| formula | system | functional | remark | reaction energy with the products still adsorbed, referenced to the separated reactants [eV] |
|---|---|---|---|---|
| amorphous HfO2 with 6.7 OH per 100 Å² of surface | reaction O-H* + ZrCl4 → O-ZrCl3* + HCl at a full inhibitor layer of butanethiol (bound by BuSH + OH* → C4H9S* + H2O; 3.3 per nm²), less one molecule per cell,, lateral cell area: 1.19 nm² | r2SCAN+rVV10 | not checked against measurements; one patch of a glass that a learned potential made | -0.73 |
| clean Ru(0001) | reaction Ru(EtCp)2 → C14H17Ru* + H* (by C-H scission; Ru(EtCp)2 = bis(ethylcyclopentadienyl)ruthenium) at a full inhibitor layer of acetone (bound by acetone → C3H5O* + ½ H2; 4.4 per nm²), lateral cell area: 1.57 nm² | optB88-vdW//r2SCAN+rVV10 | not checked against measurements; the inhibitors move aside, over an unknown barrier | 0.72 |